Task: estimate the r2SCAN on r2SCAN+rVV10 geometries result for a Mo atom (in C12H30MoN4; bonded to 4 N, and to W of the surface) of reacted Mo(NtBu)2(NMe2)2 (split into C10H24MoN3 (on W) and C2H6N (on W)) on clean W(110) (adsorbate coverage of 0.67 per nm²) (remark: other products may be lower).
Answer: Bader charge on Mo in the ground state 1.32 e, atoms-in-molecules (AIM) charge on Mo with the core vacancy present and its charge counted 0.92 e and adsorbate's uptake of Bader electrons in response to core ionisation (overstates the charge transfer) 1.11

Q: What does HSE06 hybrid DFT give for interstitial H near the interfaces of HfO2 over SiO2 on Si(001) (6.5 Å into the Si from interface 1, the upper (001) face of Si against SiO2, bonded to 2 Si at charge +1, bonded to 1 Si at charge -1, Fermi level at the VBM of Si, against H2 molecules) (remark: one site in one model; its depth differs with its charge; not checked against measurements)?
A: The E_f (q = -1) is 2.41 eV.

Task: estimate the DD-RSH-CAM result for the Ni_i defect in ordered InAs0.25P0.75 [P-43m, no. 215] (chemically ordered alloy).
Answer: d_min(Ni–P), q = +2 2.46 Å and d_min(Ni–P), q = +1 2.52 Å

Q: What does HSE06 ΔSCF on r2SCAN+rVV10 geometries give for a C atom (in C12H33HfN4; bonded to 3 H and C; one of 4 alike) of reacted Hf(NEtMe)4 (turned into C12H33HfN4 (with H from the slab, on O)) on hydroxylated bixbyite In2O3(111), with 3.4 bridging OH per nm² (coverage 0.56 per nm²) (remark: its lab check passed, but had no case like this; other products may be lower)?
A: The C 1s binding energy (referenced to the vacuum level of the adsorbate-free surface, calibrated to one measured line) is 289.45 eV.

Task: estimate the ωB97M-V//ωB97X-D3(BJ) result for the exchange reaction Al(CH3)2Cl(g) + BBr3(g) → Al(CH3)BrCl(g) + BBr2CH3(g).
Answer: Eckart transmission coefficient for the highest-energy transition state at 100 °C 1.1, Eckart transmission coefficient for the highest-energy transition state at 200 °C 1, Eckart transmission coefficient for the highest-energy transition state at 300 °C 1 and Eckart transmission coefficient for the highest-energy transition state at 400 °C 1

Task: estimate the CCSD(T)//ωB97X-D3(BJ) result for the reaction of MoO2I2 with SiH2Cl2 to form MoO2(SiHCl2)I and HI in the gas phase (remark: not checked against measurements; its basis overbinds saddles with such heavy atoms, so the barrier is probably too low).
Answer: enthalpy of activation at 298 K (singlet pathway, from separated reactants) 157.3 kJ mol⁻¹

Task: estimate the PBEsol (partly with r2SCAN force constants) + T-matrix and Boltzmann transport result for the Mg_Si defect in zinc-blende Ge0.5Si0.5 [F-43m, no. 216] (1×10²⁰ neutral defects per cm³, each with 2 unpaired electrons, host modeled as ordered) (remark: the same calculation in r2SCAN missed its lab check; leaves out scattering by the defect's spin or reorientation; the change in the bonds probably reaches beyond the atoms calculated; rough, as its electronic state depends on the k-points; the real, disordered material conducts heat much less well).
Answer: avg. phonon-defect scattering rate (ΔM only, f = 0.5 THz) 3.2e-05 ns⁻¹, avg. phonon-defect scattering rate (ΔM only, f = 1 THz) 0.00056 ns⁻¹, avg. phonon-defect scattering rate (ΔM only, f = 1.5 THz) 0.0033 ns⁻¹, avg. phonon-defect scattering rate (ΔM only, f = 2 THz) 0.017 ns⁻¹, avg. phonon-defect scattering rate (ΔM only, f = 3 THz) 0.19 ns⁻¹ and avg. phonon-defect scattering rate (ΔM only, f = 4 THz) 0.15 ns⁻¹

Task: estimate the optB88-vdW//rev-vdW-DF2 result for the reaction Hf(N(CH3)2)Cp(NH)* → HfCp(NH)* + N(CH3)2* on Hf/N-terminated HfN(100) (remark: this method puts whole depositions too far uphill).
Answer: Δ_rE for separately adsorbed species 0.74 eV

Task: estimate the PBE0-D3(BJ)//ωB97X-D3(BJ) result for the gas-phase ion-pair formation e⁻ + Pt(vtms)(CO)2 → Pt(vtms)(CO)⁻ + CO⁺ + e⁻ (vtms: vinyltrimethylsilane) (remark: not checked against measurements).
Answer: thermochemical onset at 0 K 14.48 eV

Task: estimate the HSEsol result for Be_Al-Be_Al in zinc-blende AlAs (most stable geometry for each charge state) (remark: not checked against measurements).
Answer: minimum principal component of the elastic dipole tensor for q = 0 (positive = expansive) -14.5 eV, P_2 (q = 0), elastic dipole tensor eigenvalue with P_1 ≤ P_2 ≤ P_3 (positive for expansion) -4.7 eV and largest eigenvalue of the defect force-dipole tensor at charge 0 (positive when the defect expands the lattice) -0.5 eV

Task: estimate the HSE06 hybrid DFT result for Ga_Si-Mn_i in c-Si (charge 0, spin 2, about Cs symmetry, nucleus: Si with 3 Si at 2.35 to 2.39 Å, 1 Ga at 2.47 Å and 1 Mn at 2.70 Å, 2.7 Å from the atom with the most spin, mean of 2 alike) (remark: the isotropic part lacks core polarization).
Answer: eigenvalue of A(²⁹Si) closest to zero -4.25 MHz, intermediate-magnitude principal value of the ²⁹Si hyperfine tensor -4.83 MHz and ²⁹Si A-tensor eigenvalue of greatest magnitude -10.0 MHz

Q: What does RPBE ΔSCF on r2SCAN+rVV10 geometries give for a Cl atom (in Cl3Ta; bonded to Ta, and to 3 Ta of the surface; one of 2 alike) of reacted TaCl5 (split into Cl3Ta (on Ta) and 2 × Cl (on Ta)) on bare Ta(110) (coverage 0.81 per nm²) (remark: its lab check passed, but had no case like this; other products may be lower)?
A: The E_B(Cl 2p3/2) (E_F = 0, calibrated to one experimental line) is 200.22 eV.

Q: What does HSE06 on r2SCAN geometries give for an O atom (bonded to 1 In and 2 Ga; 2.64 Å from the defect) at interstitial H (charge -1; as H on metal; nearest metals In at 1.7 Å, Ga at 2.3 Å, Ga at 2.7 Å, Ga at 2.9 Å and Ga at 3.0 Å) in In-Ga-O in the amorphous phase (In:Ga at. ratio 1:5) (remark: such values missed their lab check; a learned potential made the glass; usually not the lowest form at this charge; includes a lasting rearrangement of the glass)?
A: The ¹⁷O QCC (C_Q) is 6.21 MHz.

Q: What does optB86b-vdW on r2SCAN geometries give for Ga diffusing by the vacancy mechanism in W2C [P-31m, no. 162] (W-site substitutional–vacancy pair, vacancy also on the W site) (remark: not checked against measurements)?
A: The solute–vacancy binding energy (positive = attractive) is 0.72 eV.

Task: estimate the binary-encounter-Bethe (BEB) theory on G0W0 levels//ωB97X-D3(BJ) result for gaseous La(OMe)3 (name: trimethoxolanthanum) (remark: not checked against measurements).
Answer: total electron ionization (EI) cross-section maximum 21.5 Å² and electron energy E_max at peak ionization cross section 78 eV

Task: estimate the DD-r2SCAN result for interstitial C in monoclinic ZrO2 [P21/c] (net spin 1 μB at charge +3 and 0 μB at charge +2, in a metastable form at charge +3) (remark: one charge is never the lowest (negative U)).
Answer: (3+/2+) charge transition level above the VBM 1.39 eV and (3+/2+) charge transition level below the CBM 4.62 eV